When the O atom (of those within 4 Å) whose 1s level changes most at an O vacancy holding one H (charge -1; with two electrons trapped on metals) in non-crystalline In-Ga oxide of metal composition In:Ga = 1:5 is calculated with r2SCAN ΔSCF (remark: not checked against measurements; a learned potential made the glass; some sites may ionize in a larger cell; some sites aren't minima in HSE06; some sites include a lasting rearrangement of the glass; most sites are probably less stable than at charge +1), the site-to-site variation (1σ) in the O 1s core-level shift across 29 sites is 0.51 eV.